BHCl(ads) → BCl(ads) + H(ads) on the Ru(0001) surface was studied in rev-vdW-DF2, where its B–H distance in the transition state, breaking bond equals 1.81 Å, its magnitude of the imaginary frequency at the transition state in the rigid-slab approximation equals 309 cm^-1 and its transition-state net Bader charge of the adsorbate equals -0.15 e.